Simulation summary

According to HSE06, Ti2NbN3 [Immm, no. 71] has a computed bandgap energy of 0.0 eV.

At the HSE06 level, YInGaAlP4 [Pm] shows a computed bandgap energy of 1.8 eV.

At the PBEsol level, Y2MnRe3Al4C2 [Fmmm, no. 69] shows a computed bandgap energy of 0.0 eV.

According to HSE06, CoIrAg [I4mm, no. 107] (constrained to the CoNiAg lattice) has a computed bandgap energy of 0.0 eV.